Calculations on a 2D slab of Hf₄SeS₇ with WC (remark: doubtful: it includes the strain energy of another functional's geometry) yield a mixing energy relative to isostructural HfSe₂ and HfS₂ sheets of -0.134 meV per atom.
With HSE, we obtain for a 2D slab of Hf₃Se₂S₄ (remark: doubtful: it includes the strain energy of another functional's geometry) a mixing energy relative to isostructural HfSe₂ and HfS₂ sheets of -1.021 meV per atom.
With GGA-PBEsol, we obtain for a sheet of Hf2Se3S (remark: doubtful: the cell and its end members may not have kept one structure) a mixing energy relative to isostructural HfSe₂ and HfS₂ sheets of 1.393 meV per atom.